First-principles data

## tetragonal Ag2SeI4 (I4/m, tetragonal)
r²SCAN results
remark: doubtful
reciprocal of the direction-averaged inverse hole effective mass: 1.604 m_e

## tetragonal RbKCdO2 (I4mm, tetragonal)
RPA@r2SCAN results
formation enthalpy: -1.2 eV/atom